Calculated properties

Within harmonic transition-state theory on r²SCAN+rVV10//rev-vdW-DF2, dissociation of adsorbed Ru(cyclo[C(CHCH₃)CHCHCHCHCH])(CH₂CHCHCH₂) into Ru(CH₂CHCHCH₂)* and cyclo[C(CHCH₃)CHCHCHCHCH]* on Ru(0001) (remark: the same calculation in rev-vdW-DF2 missed its lab check on barriers; the saddle has no imaginary mode on a rigid slab; the barrier may be too low, as DFT didn't follow the whole path) is found to have a log10 of the forward rate constant in s⁻¹ (200 °C) of 8.2, a log10 of the forward rate constant in s⁻¹ (300 °C) of 9.0, a log10 of the forward rate constant in s⁻¹ (400 °C) of 9.7 and a log10 of the backward rate constant in s⁻¹ (300 °C, per site at unit coverages) of 5.2.
GaEt3 adsorbed on Ge(100)-(2×1), with one H on each dimer atom (coverage 0.78 per nm², intact) was studied in r²SCAN+rVV10, where its deformation energy of the surface equals 0.02 eV, its deformation energy of the adsorbate equals 0.08 eV, its interaction energy of the deformed adsorbate and surface equals -0.77 eV and its nonlocal dispersion term of the adsorption energy equals -0.45 eV.